{"formula": "molybdenum nickel arsenide MoNi3As3", "sg": "C2/m, No. 12", "xc": "r2SCAN+rVV10", "density ρ [g/cm3]": 8.48, "energy above the lowest-energy combination of other phases [meV/atom]": 59, "cohesion energy [eV atom⁻¹]": 4.54, "Fermi-level density of states [per eV per atom]": 0.50}
{"formula": "CuInSnGeAs4", "sg": "I-4, No. 82", "xc": "r2SCAN", "atomic volume [Å³ per atom]": 24.9}
{"formula": "LiScO2", "sg": "I41/amd", "xc": "the RPA on formation and cohesion (on r2SCAN's orbitals)", "RPA energy of formation ΔEf [eV atom⁻¹]": -3.28, "atomisation energy per atom within the random phase approximation (RPA) [eV atom⁻¹]": 5.85}
{"formula": "erbium molybdenum oxide Er2MoO5", "sg": "P4/m, No. 83", "xc": "r2SCAN", "modulus of rigidity (G) [GPa]": 71, "elastic modulus (E) [GPa]": 186}
{"formula": "lutetium mercury tin oxide Lu6HgSnO12", "sg": "R3, No. 146", "xc": "HSE06", "atomic volume [Å³ per atom]": 13.5}
{"formula": "BiCoGeO5", "sg": "Pm", "xc": "r2SCAN+U+rVV10", "formation energy per atom [eV atom⁻¹]": -1.42}
{"formula": "manganese rhodium sulfide Mn2Rh2S5", "sg": "Cmcm, No. 63", "xc": "r2SCAN+rVV10", "calculated VBM–CBM gap [eV]": 0.14}
{"formula": "mercury cadmium zinc telluride HgCdZn2Te4", "sg": "I-42m, No. 121", "xc": "r2SCAN+rVV10", "magnetic moment per atom [μ_B/atom]": 0.00}
{"formula": "technetium nickel silicide TcNiSi2", "sg": "P4/mmm, No. 123", "xc": "r2SCAN", "formation energy per atom [eV atom⁻¹]": -0.39}
{"formula": "Mn2Te2Se", "sg": "P63/mmc, No. 194", "xc": "r2SCAN+rVV10", "largest local moment [Bohr magnetons]": 4.11, "saturation magnetic polarisation Js [T]": 0.79, "absolute spin polarisation at the Fermi level [%]": 97, "FM stabilisation energy against the most favourable competing order [meV per magnetic atom]": 40}
{"formula": "intermetallic Zr2AuIn2", "sg": "Immm, No. 71", "xc": "the learned potential PET-MAD, at its own relaxed structure and not DFT's", "MLIP-relaxed volume [Å³ per atom]": 21.60, "E_f (MLIP energies, MLIP-relaxed geometries) [eV atom⁻¹]": -0.300, "formation energy with respect to competing phases, with relaxations and energies from the same ML interatomic potential [meV/atom]": 208}
{"formula": "orthorhombic BaSi2", "xc": "r2SCAN", "modulus of rigidity (G) [GPa]": 21, "elastic modulus (E) [GPa]": 51}